r2SCAN gives Ca<sub>2</sub>Te<sub>3</sub>O<sub>8</sub> [C2/c, no. 15] a stiffness matrix element C<sub>46</sub> of -2.3 GPa.
r2SCAN gives Ti3Rh [Immm] a stiffness matrix element C<sub>44</sub> of 80.2 GPa, a stiffness matrix element C<sub>55</sub> of 74.2 GPa and a stiffness matrix element C<sub>66</sub> of 65.0 GPa.
r2SCAN+rVV10 predicts that C<sub>6</sub>H<sub>14</sub>N<sub>8</sub>O<sub>2</sub> [C2/c, no. 15] has a stiffness matrix element C<sub>11</sub> of 20.6 GPa, a stiffness matrix element C<sub>12</sub> of 2.3 GPa, a stiffness matrix element C<sub>13</sub> of 7.0 GPa, a stiffness matrix element C<sub>22</sub> of 53.2 GPa, a stiffness matrix element C<sub>23</sub> of 24.8 GPa and a stiffness matrix element C<sub>33</sub> of 39.0 GPa.
r2SCAN+rVV10 gives AgAlGeSe4 [I-4] a stiffness matrix element C<sub>11</sub> of 54.4 GPa, a stiffness matrix element C<sub>12</sub> of 19.9 GPa, a stiffness matrix element C<sub>13</sub> of 34.9 GPa, a stiffness matrix element C<sub>33</sub> of 51.8 GPa, a stiffness matrix element C<sub>44</sub> of 25.4 GPa and a stiffness matrix element C<sub>66</sub> of 18.9 GPa.
r2SCAN+U predicts that VCrY<sub>2</sub>O<sub>8</sub> [F222, no. 22] has a stiffness matrix element C<sub>44</sub> of 89.5 GPa, a stiffness matrix element C<sub>55</sub> of 52.1 GPa and a stiffness matrix element C<sub>66</sub> of 48.9 GPa.
r2SCAN predicts that Nb<sub>4</sub>Li<sub>3</sub>O<sub>12</sub> [P1, no. 1] has a stiffness matrix element C<sub>45</sub> of -2.1 GPa, a stiffness matrix element C<sub>46</sub> of -7.8 GPa and a stiffness matrix element C<sub>56</sub> of 6.8 GPa.
r2SCAN gives Zr<sub>5</sub>Ge<sub>3</sub> [I4/mcm, no. 140] a stiffness matrix element C<sub>11</sub> of 251 GPa, a stiffness matrix element C<sub>12</sub> of 66.2 GPa, a stiffness matrix element C<sub>13</sub> of 83.5 GPa, a stiffness matrix element C<sub>33</sub> of 180 GPa, a stiffness matrix element C<sub>44</sub> of 79.0 GPa and a stiffness matrix element C<sub>66</sub> of 80.4 GPa.
r2SCAN+U gives NiAg<sub>6</sub>F<sub>8</sub> [R-3, no. 148] a stiffness matrix element C<sub>15</sub> of 3.8 GPa.
r2SCAN gives Y<sub>4</sub>AsP<sub>2</sub>Se [P2/m, no. 10] a stiffness matrix element C<sub>11</sub> of 165 GPa, a stiffness matrix element C<sub>12</sub> of 42.0 GPa, a stiffness matrix element C<sub>13</sub> of 55.6 GPa, a stiffness matrix element C<sub>22</sub> of 165 GPa, a stiffness matrix element C<sub>23</sub> of 55.8 GPa and a stiffness matrix element C<sub>33</sub> of 150 GPa.
r2SCAN+U gives FeAgSi<sub>2</sub>O<sub>6</sub> [C2/c, no. 15] a stiffness matrix element C<sub>11</sub> of 206 GPa, a stiffness matrix element C<sub>12</sub> of 97.9 GPa, a stiffness matrix element C<sub>13</sub> of 73.1 GPa, a stiffness matrix element C<sub>22</sub> of 217 GPa, a stiffness matrix element C<sub>23</sub> of 103 GPa and a stiffness matrix element C<sub>33</sub> of 268 GPa.
r2SCAN predicts that ZrScN<sub>2</sub> [P4/mmm, no. 123] has a stiffness matrix element C<sub>11</sub> of 473 GPa, a stiffness matrix element C<sub>12</sub> of 137 GPa, a stiffness matrix element C<sub>13</sub> of 112 GPa, a stiffness matrix element C<sub>33</sub> of 509 GPa, a stiffness matrix element C<sub>44</sub> of 171 GPa and a stiffness matrix element C<sub>66</sub> of 194 GPa.
r2SCAN predicts that Al<sub>3</sub>MgBa [I-4m2, no. 119] has a stiffness matrix element C<sub>11</sub> of 85.1 GPa, a stiffness matrix element C<sub>12</sub> of 26.4 GPa, a stiffness matrix element C<sub>13</sub> of 29.7 GPa, a stiffness matrix element C<sub>33</sub> of 88.4 GPa, a stiffness matrix element C<sub>44</sub> of 47.7 GPa and a stiffness matrix element C<sub>66</sub> of 36.6 GPa.
r2SCAN gives MgCuCaF<sub>6</sub> [P-31c, no. 163] (remark: elastically unstable) a stiffness matrix element C<sub>11</sub> of 107 GPa, a stiffness matrix element C<sub>12</sub> of 92.0 GPa, a stiffness matrix element C<sub>13</sub> of 62.7 GPa, a stiffness matrix element C<sub>33</sub> of 92.9 GPa, a stiffness matrix element C<sub>44</sub> of 34.6 GPa and a stiffness matrix element C<sub>15</sub> of 28.9 GPa.
r2SCAN gives Ga<sub>3</sub>Fe<sub>5</sub>Ge<sub>2</sub> [Cmcm, no. 63] a stiffness matrix element C<sub>44</sub> of 55.1 GPa, a stiffness matrix element C<sub>55</sub> of 58.6 GPa and a stiffness matrix element C<sub>66</sub> of 85.5 GPa.
r2SCAN predicts that Zn<sub>2</sub>CuSc [Cmcm, no. 63] has a stiffness matrix element C<sub>11</sub> of 147 GPa, a stiffness matrix element C<sub>12</sub> of 77.5 GPa, a stiffness matrix element C<sub>13</sub> of 90.5 GPa, a stiffness matrix element C<sub>22</sub> of 143 GPa, a stiffness matrix element C<sub>23</sub> of 76.2 GPa and a stiffness matrix element C<sub>33</sub> of 133 GPa.
r2SCAN predicts that Rh<sub>6</sub>CrMg<sub>5</sub> [Immm, no. 71] has a stiffness matrix element C<sub>11</sub> of 240 GPa, a stiffness matrix element C<sub>12</sub> of 103 GPa, a stiffness matrix element C<sub>13</sub> of 72.5 GPa, a stiffness matrix element C<sub>22</sub> of 210 GPa, a stiffness matrix element C<sub>23</sub> of 98.6 GPa and a stiffness matrix element C<sub>33</sub> of 243 GPa.
r2SCAN+U predicts that Al<sub>4</sub>CoZnO<sub>8</sub> [F-43m, no. 216] has a stiffness matrix element C<sub>11</sub> of 299 GPa, a stiffness matrix element C<sub>12</sub> of 168 GPa and a stiffness matrix element C<sub>44</sub> of 144 GPa.
r2SCAN gives Pd<sub>2</sub>Te [Pnma, no. 62] a stiffness matrix element C<sub>11</sub> of 167 GPa, a stiffness matrix element C<sub>12</sub> of 75.6 GPa, a stiffness matrix element C<sub>13</sub> of 102 GPa, a stiffness matrix element C<sub>22</sub> of 126 GPa, a stiffness matrix element C<sub>23</sub> of 98.6 GPa and a stiffness matrix element C<sub>33</sub> of 183 GPa.
r2SCAN gives Mo<sub>4</sub>W<sub>4</sub>V<sub>3</sub> [C2/m, no. 12] a stiffness matrix element C<sub>11</sub> of 414 GPa, a stiffness matrix element C<sub>12</sub> of 188 GPa, a stiffness matrix element C<sub>13</sub> of 207 GPa, a stiffness matrix element C<sub>22</sub> of 419 GPa, a stiffness matrix element C<sub>23</sub> of 203 GPa and a stiffness matrix element C<sub>33</sub> of 407 GPa.
r2SCAN predicts that SnNi<sub>2</sub> [P6<sub>3</sub>/mmc, no. 194] has a stiffness matrix element C<sub>11</sub> of 255 GPa, a stiffness matrix element C<sub>12</sub> of 187 GPa, a stiffness matrix element C<sub>13</sub> of 77.5 GPa, a stiffness matrix element C<sub>33</sub> of 302 GPa and a stiffness matrix element C<sub>44</sub> of 30.0 GPa.
r2SCAN predicts that Hf2Mn3Al [P63/mmc] has a stiffness matrix element C<sub>11</sub> of 223 GPa, a stiffness matrix element C<sub>12</sub> of 29.7 GPa, a stiffness matrix element C<sub>13</sub> of 33.7 GPa, a stiffness matrix element C<sub>33</sub> of 234 GPa and a stiffness matrix element C<sub>44</sub> of 78.1 GPa.
r2SCAN+rVV10 gives Rb2Te5 [C2/m] a stiffness matrix element C<sub>44</sub> of 6.7 GPa, a stiffness matrix element C<sub>55</sub> of 13.9 GPa, a stiffness matrix element C<sub>66</sub> of 14.3 GPa, a stiffness matrix element C<sub>15</sub> of -5.1 GPa, a stiffness matrix element C<sub>25</sub> of -5.4 GPa and a stiffness matrix element C<sub>35</sub> of 4.3 GPa.
r2SCAN+rVV10 gives C16H4N4Cl4 [P-1] a stiffness matrix element C<sub>45</sub> of 4.0 GPa, a stiffness matrix element C<sub>46</sub> of 5.5 GPa and a stiffness matrix element C<sub>56</sub> of 0.3 GPa.
r2SCAN+rVV10 gives In<sub>2</sub>ScBiS<sub>6</sub> [P2<sub>1</sub>/m, no. 11] a stiffness matrix element C<sub>46</sub> of -1.8 GPa.